Calculated properties

compound; symmetry; case; method; result
KNaIrF6 (potassium sodium iridium fluoride); P312, trigonal; -; r2SCAN; electron effective mass 22.00 electron masses
RhSbO4; I41md; 121Sb Mössbauer spectrum; r2SCAN; "isomer shift against InSb (Sb) 7.06 mm/s; quadrupole coupling (Sb) 3.16 mm/s; field gradient Vzz (Sb) -7.21 ×10²¹ V/m²; field gradient's asymmetry (Sb) 0.42"
AsPSr3; C2/c, monoclinic; -; HSE06; computed band gap 1.48 eV
La2ScGa2; C2/m; -; r2SCAN; "log moment slope with log volume 2.45; hydrostatic bulk modulus 47.7 GPa"